HISS run on interstitial O2 molecule in amorphous In-Ga-Zn oxide (In:Ga:Zn = 3:2:1), adjacent to a void, where the charge 0 state is a triplet O2 molecule with one O bound to In (2.58 Å) and one bound to no metal (remark: a learned potential made the glass; not checked against measurements, and a related check on crystals missed; one site in one model) finished: transition level below conduction band (0/-2) = 0.91 eV, transition level below conduction band (0/-1) = 1.06 eV, transition level below conduction band (-1/-2) = 0.77 eV
PBEsol on HSE06 geometries run on monoclinic InGaZnO4 (IGZO) (P2/m, monoclinic), complex of a Si-on-Ga substitution and the F interstitial, Ga and Zn ordered in rows, charge +1, spin 1/2, about C1 symmetry, nucleus: Zn with 5 O at 1.95 to 2.17 Å, 2.0 Å from the atom with the most spin (remark: a lower, rearranged state exists; the isotropic part lacks core polarization) finished: isotropic ⁶⁷Zn hyperfine coupling a = -16.2 MHz, axial ⁶⁷Zn hyperfine coupling b (A∥ = a + 2b) = 1.31 MHz
r2SCAN run on non-crystalline Ga-Zn oxide of metal composition Ga:Zn = 5:1, O atom (bonded to 3 Ga; 3.11 Å from the defect) at interstitial H (charge -1; as a hydroxyl; nearest metals Ga at 2.4 Å, Ga at 2.6 Å, Ga at 2.6 Å, Ga at 2.8 Å and Zn at 2.8 Å) (remark: such values missed their lab check; a learned potential made the glass; it may ionize in a larger cell; metals trap two of the electrons, and in HSE06 such forms are almost never as stable as charge +1; includes a lasting rearrangement of the glass) finished: quadrupole coupling C_Q of ¹⁷O = 5.31 MHz, field-gradient asymmetry η = 0.69
PBE0-D3(BJ)/SMD//B3LYP-D4 run on HF-assisted water attack on SiH(SiH3)2–F (molecular model of halogen-etched silicon) with Si–F bond rupture in aqueous solution, 3 extra explicit H2O, [etchant] = 1 M, direct route, no adduct (remark: this method missed its lab check; the change with temperature is unreliable) finished: log10 of the Eyring rate per bond in s⁻¹ (80 °C, 1 mol/L of etchant) = 1.4
r²SCAN-D4//ωB97X-D3(BJ) run on gas-phase dissociation AlCl2(OSiMe3) → AlCl2 + OSiMe3 (remark: not checked against measurements) finished: bond dissociation energy at 0 K = 5.43 eV
LDA run on HfO2 (Pca2₁), (011) thin film under +2% biaxial strain (remark: not checked against measurements) finished: mean static permittivity (at fixed strain) = 23.0, static permittivity normal to the film (at fixed strain) = 23.2, mean optical permittivity = 5.15, static permittivity along the long axis a (at fixed strain) = 20.6, static permittivity along b (at fixed strain) = 25.0, static permittivity along the polar axis c (at fixed strain) = 23.3
RPBE//rev-vdW-DF2 run on CH3C(O)CHC(C)O(ads) → CH3C(O)CHCC(ads) + O(ads) on Si-terminated CoSi2(111) (remark: the surface itself rearranges) finished: activation barrier from the adsorbed reactant = 0.87 eV
HSE06 on r²SCAN geometries run on amorphous multicomponent oxide with In, Ga and Zn cations in a mole ratio of 3:1:2, Ga atom (bonded to 6 O; to 5 O without the defect; 3.93 Å from the defect) at interstitial H (charge -1; as H on metal; nearest metals Zn at 1.7 Å, Zn at 1.7 Å, In at 3.0 Å, In at 3.2 Å and Ga at 3.3 Å) (remark: such values missed their lab check; a learned potential made the glass; the structure isn't a minimum in HSE06; usually not the lowest form at this charge; includes a lasting rearrangement of the glass) finished: quadrupole coupling C_Q of ⁷¹Ga = 10.9 MHz